Within DFT (r2SCAN), the 12 non-hydroxyl O atoms (those within 4 Å of the defect) at interstitial H (charge +1; as a hydroxyl; nearest metals Ga at 2.4 Å, Zn at 2.7 Å, In at 2.7 Å, Ga at 2.8 Å and In at 3.2 Å) in a-InGaZnO (In:Ga:Zn = 3:2:1) (remark: not checked against measurements; a learned potential made the glass; without the cell's charged background, about 0.2 eV higher per unit of positive charge) is found to have a mean initial-state O 1s binding-energy shift (relative to the same atoms without the defect) of 0.08 eV.
Within DFT (r2SCAN), the 12 O atoms (those within 4 Å of the defect) at an O vacancy (charge +2; the missing O was bonded to 2 In, 1 Ga and 1 Zn; nearest metals Zn at 2.3 Å, In at 2.5 Å, In at 2.7 Å, Ga at 2.9 Å and In at 3.1 Å) in a-InGaZnO (In:Ga:Zn = 3:1:1) (remark: not checked against measurements; a learned potential made the glass; without the cell's charged background, about 0.2 eV higher per unit of positive charge) is found to have a mean initial-state O 1s binding-energy shift (relative to the same atoms without the defect) of 0.20 eV.
The 22 non-hydroxyl O atoms (those within 4 Å of the defect) at an O vacancy holding two H (charge +2; as one H on metal and a hydroxyl; the missing O was bonded to 2 In and 2 Zn; nearest metals Zn at 2.2 Å, In at 2.2 Å, Zn at 2.3 Å, In at 2.6 Å and In at 2.9 Å) in amorphous InZnO_x (In/Zn = 2/1) was studied in DFT (r2SCAN) (remark: not checked against measurements; a learned potential made the glass; includes a lasting rearrangement of the glass; without the cell's charged background, about 0.2 eV higher per unit of positive charge), where its mean initial-state O 1s binding-energy shift (relative to the same atoms without the defect) equals 0.11 eV.